Computed values

TASK predicts that O_i point defect near the interface of a-HfO2 on a-Al2O3 (5.1 Å into the amorphous Al2O3 from interface 2, bonded to 2 O at charge +2, bonded to 3 Al at charge -2) (remark: one site in one model; the glass itself may hold the carrier; includes a wider rearrangement of the stack; the defect moves or rebonds away from this site; not converged with the cell's size; the same calculation in HSE06 missed its lab check) has a thermodynamic transition level ε(0/-2) relative to the valence band maximum of amorphous HfO2 of 0.66 eV. r2SCAN predicts that V_O with added N near the a-HfO2/a-SiO2 interface (5.5 Å into the amorphous HfO2 from interface 1) (remark: one site in one model; a metastable level in HSE06; the defect moves or rebonds away from this site; includes a wider rearrangement of the stack; an unsure charge correction; the same calculation in HSE06 missed its lab check) has a thermodynamic transition level ε(+4/+3) relative to the valence band maximum of amorphous HfO2 of 1.75 eV and a thermodynamic transition level ε(+3/+2) relative to the valence band maximum of amorphous HfO2 of 1.33 eV.